First-principles data

transition-state theory on ωB97M-V//r2SCAN+rVV10 run on amorphous SiO2 with 4.1×10¹⁴ OH/cm², reaction O-H* + HfCl4 → O-HfCl3* + HCl at a full inhibitor layer of butyl(dimethylamino)dimethylsilane (bound by SiMe2(nBu)(NMe2) + H* → SiC6H15* + C2H7N; 2.1 per nm²), at a gas pressure of 10 Pa, in a 1.45 nm² simulation cell (remark: not checked against measurements; an unconfirmed saddle; one patch of a glass that a learned potential made; the slab has a lower form; with estimated vibrations) finished: Arrhenius activation energy of the reaction from the adsorbed state (250 °C) = 0.94 eV, log10 of the rate constant of the reaction from the adsorbed state in s⁻¹ (250 °C) = 4.0, log10 of the reverse rate constant in s⁻¹ (250 °C) = 11.5, log10 of the reaction probability per collision (250 °C) = -4.0
rev-vdW-DF2 run on iridium (211) surface with adsorbed CH3O, cell cross-section 1.09 nm^2 (remark: the surface itself rearranges; a forced packing, past saturation) finished: work function (13.7 per nm²) = 3.97 eV, mean Bader charge per adsorbate (13.7 per nm²) = -0.40 e